{"formula": "monoclinic ZrO2", "sg": "P21/c", "case": "Al on Zr's site next to Ta on Zr's site, charge -1, spin 1/2, about C1 symmetry, nucleus: Ta with 7 O at 2.02 to 2.23 Å, part of the defect and with the most spin", "xc": "PBEsol on HSE06 geometries", "remark": "transition-metal guests' couplings missed their lab check; the orbital term is left out, and may be large; the isotropic part lacks core polarization", "axial ¹⁸¹Ta hyperfine coupling b (A∥ = a + 2b) [MHz]": 56.4}
{"formula": "ferroelectric orthorhombic HfO2", "case": "complex formed by a scandium-on-hafnium substitution and a tantalum-on-hafnium substitution (Sc(Hf)–Ta(Hf)), charge +1, spin 1/2, about C1 symmetry, nucleus: Ta with 7 O at 1.89 to 2.21 Å, part of the defect, 3.48 Å from the atom with the most spin", "xc": "DD-PBE0 on HSE06 geometries", "remark": "transition-metal guests' couplings missed their lab check; the electron may be partly the host's own; the isotropic part lacks core polarization", "axial ¹⁸¹Ta hyperfine coupling b (A∥ = a + 2b) [MHz]": 0.13}